Sn (100) on HfSiO4 (100) (zircon structure) by r2SCAN+rVV10 with HSE06 band edges -> n-type Schottky barrier 2.64 eV
monoclinic V2O5 (001) covered by face-centered cubic Pd (111) by r2SCAN+rVV10 with HSE06 band edges (remark: this method failed a lab check: a barrier's change between two metals on one substrate) -> n-type Schottky barrier 0.35 eV, p-type Schottky barrier 2.48 eV
interface between TiC and In2AsP (001) by r2SCAN with HSE06 band edges (remark: this method failed a lab check: a barrier's change between two contacts on one III–V crystal; this method failed a lab check: a barrier's change between two nitrides or other such compounds on Si or Ge) -> n-type Schottky barrier -0.35 eV, p-type Schottky barrier 1.10 eV
interface between Zr2Si and Si (110), with Pd segregation by r2SCAN with HSE06 band edges (remark: this method failed its lab check) -> n-type Schottky barrier 0.44 eV, p-type Schottky barrier 0.68 eV